compound & space group & system & functional & calculated E$_{g}$ [eV] & lab value \\
\hline
YSi$_{2}$ (yttrium disilicide) & P6/mmm, hexagonal & +2.25% shear strain between [1-100] and [11-20] & HSE06 & 0.0 & unstrained YSi2 (phase not stated): band gap = 0 eV (metallic, no gap) \\
Zn$_{4}$S$_{2}$SeTe & Pm, monoclinic & -2.4% biaxial strain in the (001) plane & HSE06 & 1.6 & - \\
In$_{4}$SiS$_{3}$ & Fmmm, orthorhombic & - & v2-sregTM & 0.0 & - \\
PbBeZn$_{2}$Te$_{4}$ & P3m1, trigonal & - & GLLB-SC & 1.2 & - \\
CdGeO$_{3}$ (cadmium metagermanate) & R3c, rhombohedral & on the lattice of ZnGeO3 & HSE06 & 3.9 & - \\
HgAsP & C2, monoclinic & -3.6% uniaxial strain along [010], other dimensions held & PBEsol & 0.0 & - \\
CuInS$_{2}$ (copper indium sulfide) & Fdd2, orthorhombic & I-4 order & AK13 & 0.9 & CuInS2 (I-42d): band gap = 1.55 eV (bulk) \\
LaBiGeN2O2 & P3m1 & on the lattice of LaLuGeN2O2 & PBEsol & 1.0 & - \\
ordered SnS0.5Se0.5Te & P3m1 & - & TASK & 0.0 & - \\
Cd$_{2}$Hg$_{2}$SSe$_{2}$Te & Amm2, orthorhombic & - & HSE06 & 0.2 & - \\
Al$_{6}$N$_{5}$As & R3, rhombohedral & +0.5% biaxial strain in the (0001) plane & rSCAN & 2.7 & - \\
Sn$_{2}$GeSe$_{6}$ & - & atomically thin sheet, -0.5% biaxial strain in its plane & r2SCAN & 0.7 & - \\